Computed values

Task: estimate the r2SCAN result for Cd<sub>2</sub>Sn<sub>3</sub>O<sub>8</sub> (C2/m, monoclinic).
Answer: G<sub>Hill</sub> 36.12 GPa, aggregate Young's modulus Y (VRH) 98.30 GPa, Poisson's ratio ν<sub>H</sub> in the Hill approximation 0.361, isotropic aggregate V<sub>P</sub> 5.004 km/s and polycrystalline transverse sound velocity 2.336 km/s

Q: What does r2SCAN+SOC give for Mg<sub>2</sub>Pt<sub>9</sub>Au (P4/mmm, tetragonal)?
A: The volume per atom is 15.3 A^3/atom.